Calculated properties

SiGeCO6 in P2 was studied in r2SCAN (remark: doubtful: it includes the strain energy of another functional's geometry), where its energy of mixing from Si2GeO6 and GeC2O6 in the C222 structure equals -26.79 meV/atom.